Ga2BN3 (space group Imm2), P = 7.5 GPa; GAM; volume: 9.4 Å³ per atom
LaCuPb (space group P63mc), +1.5% biaxial strain in the (10-10) plane; r²SCAN; lattice constant c: 8.108 Å; density: 8.744 g/cm³; mean distance to the nearest neighbour: 2.878 Å; shortest distance from Cu to its first shell of neighbours: 2.749 Å; longest distance from Cu to its first shell of neighbours: 3.497 Å; strain normal to the (10-10) plane: -1.100 %